[PBE+D3] Sb2STe2, freestanding sheet, +0.75% in-plane biaxial strain (remark: doubtful): CBM depth below vacuum = 5.45 eV
[DFT (PBE)] HfTiS2Se2, sheet, +6% biaxial strain in its plane (remark: doubtful): CBM depth below vacuum = 5.51 eV
[DFT (PBE)] Bi2ScSbSe2Te4, freestanding sheet (remark: doubtful): CBM depth below vacuum = 4.54 eV
[HSE06 hybrid DFT] GeSe, sheet: CBM depth below vacuum = 3.26 eV
[DFT-LDA] MoS2, sheet, on the lattice of MoSe2: CBM depth below vacuum = 4.94 eV
[HSEsol] SnSe2, freestanding sheet, cell parameters taken from SnS2: CBM depth below vacuum = 4.91 eV
[DFT (PBEsol)] Bi2Te3, sheet: CBM depth below vacuum = 4.33 eV
[r2SCAN meta-GGA] Sb2SeTe2, freestanding sheet: CBM depth below vacuum = 4.34 eV
[r2SCAN meta-GGA] Si3H, freestanding sheet, -1% in-plane biaxial strain: CBM depth below vacuum = 3.61 eV
[LAK] WSSe, sheet (remark: doubtful): CBM depth below vacuum = 4.26 eV
[HSE06@PBE] MoSSe, freestanding sheet, uniaxial ΔL/L0 = +1.5% along the in-plane direction orthogonal to a shortest lattice vector (remark: doubtful): CBM depth below vacuum = 3.94 eV
[DFT (PBE)] ordered Sn0.25Ge0.75Se, freestanding sheet, +1.6% in-plane biaxial strain (remark: doubtful): CBM depth below vacuum = 3.38 eV
[DFT (PBEsol)] GeSb2Te4, freestanding sheet, cell parameters taken from SnSb2Te4: CBM depth below vacuum = 4.36 eV
[DFT (PBE)] CrBr3, sheet: CBM depth below vacuum = 4.76 eV
[DFT (PBEsol)] GaSbSeTe2, freestanding sheet (remark: doubtful): CBM depth below vacuum = 5.13 eV
[DFT (PBE)] Bi2S3, freestanding sheet, cell parameters taken from Bi2Se3: CBM depth below vacuum = 5.71 eV
[rev-vdW-DF2] PbS, sheet, on the lattice of SnS: CBM depth below vacuum = 2.83 eV
[r2SCAN meta-GGA] GeBiSbTe4, sheet (remark: doubtful): CBM depth below vacuum = 4.10 eV
[DFT (PBEsol)] MgSnO2, sheet (remark: doubtful): CBM depth below vacuum = 1.21 eV
[r2SCAN meta-GGA] InS, sheet, +0.5% biaxial strain in its plane: CBM depth below vacuum = 3.62 eV
[DFT (PBE)] Ge2SSe, sheet: CBM depth below vacuum = 3.36 eV
[DFT (PBE)] PbSe, freestanding sheet: CBM depth below vacuum = 3.12 eV
[DFT (PBE)] MoTe2, freestanding sheet, -1% in-plane biaxial strain: CBM depth below vacuum = 3.70 eV
[DFT (PBE)] PtPdSe2S2, freestanding sheet, +1.6% in-plane biaxial strain: CBM depth below vacuum = 4.49 eV